{"formula": "wurtzite AlN", "sg": "P63mc", "case": "Si on Al's site next to Ti on Al's site, charge -1, spin 3/2, about C1 symmetry, nucleus: Ti with 4 N at 2.07 to 2.24 Å, part of the defect and with the most spin", "xc": "PBEsol on HSE06 geometries", "remark": "transition-metal guests' couplings missed their lab check; the orbital term is left out, and may be large", "A_dip(⁴⁷Ti) (A∥ = A_iso + 2A_dip) [MHz]": -1.54}
{"formula": "HfSiO4", "sg": "I41/amd", "case": "Ti on Hf's site next to a vacancy of O, charge -1, spin 1/2, about Cs symmetry, nucleus: Ti with 7 O at 2.11 to 2.27 Å, part of the defect and with the most spin", "xc": "DFT-HSE06", "remark": "transition-metal guests' couplings missed their lab check; the orbital term is left out, and may be large", "A_dip(⁴⁷Ti) (A∥ = A_iso + 2A_dip) [MHz]": 18.6}
{"formula": "MgO", "sg": "Fm-3m", "case": "Ti on Mg's site next to interstitial H, charge 0, spin 1/2, about Cs symmetry, nucleus: Ti with 1 H at 1.62 Å and 6 O at 2.15 to 2.18 Å, part of the defect and with the most spin", "xc": "DD-PBE0 on HSE06 geometries", "remark": "transition-metal guests' couplings missed their lab check; the orbital term is left out, and may be large", "A_dip(⁴⁷Ti) (A∥ = A_iso + 2A_dip) [MHz]": 16.7}
{"formula": "rutile TiO₂", "case": "Tc at the Ti position, charge -2, spin 3/2, about Cs symmetry, nucleus: Ti with 6 O at 2.00 to 2.03 Å, 3.58 Å from the atom with the most spin", "xc": "DFT-HSE06", "remark": "hardly checked against measurements for such a metal; this charge is never the stable one; the orbital term is left out, and may be large", "A_dip(⁴⁷Ti) (A∥ = A_iso + 2A_dip) [MHz]": 4.45}